Simulation summary

* Mo (Im3̄m), (100) cleavage through a layer of substitutional Ga on Mo sites, Ga coverage 2.52 atoms nm⁻² or 1 per 4 primitive 1×1 cells, no net cell charge, cleavage through a 1.58 Å interlayer gap: PBEsol on rescaled r²SCAN geometries (remark: not checked against measurements; may be of another magnetic state) change in unrelaxed cleavage energy per Ga atom with respect to the pristine crystal -1.97 eV, ideal cleavage strength (rigid separation, estimated at the opening where the r2SCAN stress peaks) 39.4 GPa, relative change in peak traction compared with the pure crystal, estimated at the r2SCAN peak opening -6.6 %